compound & symmetry & case & method & remark & surface energy [J/m2] \\
\hline
Pt$_5$Al(110) & C2/m, No. 12 & 10.9 Å film & DFT (LDA) & doubtful: it includes the strain energy of another functional's geometry & 2.27 \\
Mg$_2$TaN$_3$(010) & C2/m, No. 12 & 13.9 Å film & DFT (LDA) & doubtful: it includes the strain energy of another functional's geometry & 3.52 \\
orthorhombic SrNbO$_3$(100) & - & 11.3 Å film & DFT-PBEsol & - & 1.40 \\
Sc$_6$Ru$_5$Ag(001) & Immm, No. 71 & 20.2 Å film & DFT (LDA) & doubtful: it includes the strain energy of another functional's geometry & 2.32 \\